crystal, system, functional, distance from Er to O (the 2 nearest O) [Å], stretching force constant between Er and O (the 2 nearest O) [eV/Å²], distance from Er to O (the 3rd nearest O) [Å], stretching force constant between Er and O (the 3rd nearest O) [eV/Å²], distance from Er to O (the 4th nearest O) [Å], stretching force constant between Er and O (the 4th nearest O) [eV/Å²]
monoclinic HfO2, "Er-for-Hf substitution, charge -1", DFT-PBEsol, 2.14, 6.4, 2.21, 4.8, 2.24, 3.3